DFT results

formula	space group	case	method	remark	result
Pd4Te7Se	P3m1	-	mBEEF	-	density of states within about 0.4 eV of the Fermi level 0.435 states/eV per atom
manganese diphosphide (MnP2)	P6/mmm	-	DFT-PBEsol	not the ground state	density of states within about 0.4 eV of the Fermi level 0.836 states/eV per atom; elastic constant C11 27.96 GPa; elastic constant C12 222.2 GPa; elastic constant C13 28.21 GPa; elastic constant C33 207.2 GPa; elastic constant C44 -64.47 GPa
TaHf3S6Se2	C2/m	-	r2SCAN+D3(BJ)	-	density of states within about 0.4 eV of the Fermi level 0.340 states/eV per atom
Mo4Nb5Ta3	I4/mmm	-	BEEF-vdW	-	density of states within about 0.4 eV of the Fermi level 0.996 states/eV per atom; energy of mixing from Ta2Mo and Nb2Mo in the P4/mmm structure 2.386 meV/atom
Pt3Ir6ZrHf2	C2/m	(001) plane strained biaxially by -1.5%	HSEsol	-	density of states within about 0.4 eV of the Fermi level 0.301 states/eV per atom; energy relative to the unstrained cell 15.59 meV/atom; mean in-plane stress, positive in tension -11.51 GPa
AgAuMg2Sr	Fmm2	-	SCAN+rVV10	-	density of states within about 0.4 eV of the Fermi level 0.464 states/eV per atom
SnCo	Cmcm	-	MS1	-	density of states within about 0.4 eV of the Fermi level 0.881 states/eV per atom
Ta4Mo3Pt	Pmmm	-	DFT (r2SCAN)	-	density of states within about 0.4 eV of the Fermi level 0.581 states/eV per atom; highest zone-centre vibration of the computed cell 252.2 cm⁻¹
NiZn3Ru4P4	P-43m	-	HSEsol	doubtful	density of states within about 0.4 eV of the Fermi level 0.413 states/eV per atom
Ti5S2Se6Te2	P3m1	-	rVV10	-	density of states within about 0.4 eV of the Fermi level 0.483 states/eV per atom
Mg2Ta2IBr7	Cm	on the lattice of Mg2V2IBr7	rVV10	-	density of states within about 0.4 eV of the Fermi level 0.448 states/eV per atom
MoWTi2S2Se6	Pmm2	biaxially strained by +2% in the (010) plane, cell otherwise fixed	HSE06+D3(BJ)	-	density of states within about 0.4 eV of the Fermi level 0.278 states/eV per atom; energy relative to the unstrained cell 10.78 meV/atom; mean in-plane stress, positive in tension 4.368 GPa
V4Ta2ZrHfGe4	I4mm	-	SCAN+rVV10	-	density of states within about 0.4 eV of the Fermi level 0.431 states/eV per atom
Nb2Ti2ZrHfN6	Amm2	-	hybrid DFT (HSE06)	-	density of states within about 0.4 eV of the Fermi level 0.323 states/eV per atom
AgCuBeGeTe4	I-4	-	DFT-PBEsol	-	density of states within about 0.4 eV of the Fermi level 0.299 states/eV per atom; shear modulus (Hill average) 20.34 GPa; Young's modulus (Hill average) 54.27 GPa; highest zone-centre vibration of the computed cell 452.7 cm⁻¹; energy of mixing from BeCu2GeTe4 and BeAg2GeTe4 in the I-42m structure 4.181 meV/atom; Poisson's ratio (Hill average) 0.334
Al2Co2Ta	Fmmm	-	DFT (LDA)	-	density of states within about 0.4 eV of the Fermi level 0.851 states/eV per atom; spin polarisation near the Fermi level -41.04 %; largest spin moment on one atom 1.305 μB
Au2InSb	P1	-	hybrid DFT (HSE06)	-	density of states within about 0.4 eV of the Fermi level 0.333 states/eV per atom
Ga2PN	P4/mmm	-	DFT (LDA)	-	density of states within about 0.4 eV of the Fermi level 0.389 states/eV per atom; highest zone-centre vibration of the computed cell 406.2 cm⁻¹
NiCu3Mo2Ti6	I4mm	-	r2SCAN+rVV10	-	density of states within about 0.4 eV of the Fermi level 1.054 states/eV per atom
Au2CaSi2	Fmmm	-	DFT (r2SCAN)	-	density of states within about 0.4 eV of the Fermi level 0.280 states/eV per atom
InGeGaTe3	Fmm2	-	DFT (LDA)	-	density of states within about 0.4 eV of the Fermi level 0.379 states/eV per atom
Zr2Mg	C2/m	-	mBEEF	-	density of states within about 0.4 eV of the Fermi level 0.768 states/eV per atom
SnY2La4SiC2	I4/mmm	-	HISS	-	density of states within about 0.4 eV of the Fermi level 0.414 states/eV per atom; shear modulus (Hill average) 54.12 GPa; Young's modulus (Hill average) 131.1 GPa; highest zone-centre vibration of the computed cell 470.5 cm⁻¹; Poisson's ratio (Hill average) 0.211; longitudinal speed of sound in a polycrystal 5.075 km/s
Bi2Sc3Te	C2/m	-	DFT (LDA)	-	density of states within about 0.4 eV of the Fermi level 0.452 states/eV per atom
V2HfTa3C6	P4mm	-	optB88-vdW	-	density of states within about 0.4 eV of the Fermi level 0.484 states/eV per atom
Zr3WSe4Te4	P3m1	same cell size and shape as WMo3Se4Te4	hybrid DFT (HSE06)	-	density of states within about 0.4 eV of the Fermi level 0.529 states/eV per atom
PtZrHfTeS5	Cm	-	vdW-DF-cx	-	density of states within about 0.4 eV of the Fermi level 0.349 states/eV per atom
B2 InPd	-	-	DFT (LDA)	-	density of states within about 0.4 eV of the Fermi level 0.336 states/eV per atom
NiP2	P21/c	-	DFT (LDA)	-	density of states within about 0.4 eV of the Fermi level 0.208 states/eV per atom
TiW3Se4Te4	Pmm2	-	TM	-	density of states within about 0.4 eV of the Fermi level 0.395 states/eV per atom
NbY6S12	R-3	-	hybrid DFT (HSE06)	-	density of states within about 0.4 eV of the Fermi level 0.423 states/eV per atom
ScTiIn	Cmcm	-	hybrid DFT (HSE06)	-	density of states within about 0.4 eV of the Fermi level 0.358 states/eV per atom; spin polarisation near the Fermi level 45.06 %; largest spin moment on one atom 1.660 μB